First-principles data

When a 3-atom Ni cluster on bare wurtzite ZnO(10-10) (lowest flat-lying form) is calculated with r2SCAN+rVV10, the shortest Ni-Ni distance within the cluster is 2.22 Å, the shortest distance to a surface O atom is 1.87 Å, the net Bader charge on the cluster is 0.44 e, the net Hirshfeld spin moment on the cluster is 2.1 μB and the adhesion energy against the free cluster frozen in this shape (positive if bound) is 5.15 eV.